Computed values

We ran transition-state theory with Eckart tunneling on r2SCAN-D4//ωB97X-D3(BJ) on the metathesis reaction SiBr4 + SiH(CH3)3 → SiHBr3 + SiBr(CH3)3 in the gas phase (remark: not checked against measurements) and found that its log₁₀[k∞(100 °C)/(cm³ molec⁻¹ s⁻¹)] is -36.2, its log₁₀[k∞(200 °C)/(cm³ molec⁻¹ s⁻¹)] is -31.6, its log₁₀[k∞(300 °C)/(cm³ molec⁻¹ s⁻¹)] is -28.6 and its log₁₀[k∞(400 °C)/(cm³ molec⁻¹ s⁻¹)] is -26.4.